DFT results

HSE gives SnPbTe2 (P-1, triclinic) (ordered P-1 structure) a theoretical energy band gap of 0.60 eV.

r²SCAN predicts that Zr3Al4C6 (R-3m, rhombohedral) has a theoretical energy band gap of 0.00 eV.

HSE predicts that HfSiGe2 (Amm2) has a theoretical energy band gap of 0.00 eV.

GGA-PBEsol gives Sc4SbS2 (Cmcm, orthorhombic) (under biaxial strain of -1.5% in the (001) plane) a theoretical energy band gap of 0.00 eV.

HSE predicts that Pb2CuBa (Cmcm, orthorhombic) has a theoretical energy band gap of 0.00 eV.

WC predicts that Ga3NSb2 (P3m1) has a theoretical energy band gap of 0.00 eV.

MN15 predicts that BaAs2H8 (C2/m, monoclinic) has a theoretical energy band gap of 3.24 eV.

r2SCAN+SOC gives Rh3ReAs4 (Pm) (-1% biaxial strain in the (001) plane) a theoretical energy band gap of 0.00 eV.

r²SCAN predicts that CsCl-type InPd (under biaxial strain of -1.5% in the (111) plane) has a theoretical energy band gap of 0.00 eV. Experimentally, unstrained InPd (B2, Pm-3m) has a band gap of 0 eV (a metal, no gap).

AM05 gives GaFe2La (P63/mmc, hexagonal) a theoretical energy band gap of 0.00 eV.

HSE gives zinc silicate-II (P = 2.5 GPa) a theoretical energy band gap of 4.75 eV. In experiments on Zn2SiO4 (willemite, R-3) at ambient pressure, the band gap is 5.4 eV.

HSE06+D3(BJ) predicts that WTi2S2Te4 (P3m1) has a theoretical energy band gap of 0.00 eV.

r2SCAN+D3(BJ) predicts that C14H18Au2Cl4N2 (C2/m, monoclinic) has a theoretical energy band gap of 1.51 eV.

MS2 gives ZnAl4As4S (R3m) (-3.6% biaxial strain in the (0001) plane, other dimensions held) a theoretical energy band gap of 1.44 eV.

HSE predicts that InAlW2S8 (Cm, monoclinic) has a theoretical energy band gap of 0.79 eV.

LDA gives Ag2AuSn (P3m1) a theoretical energy band gap of 0.00 eV.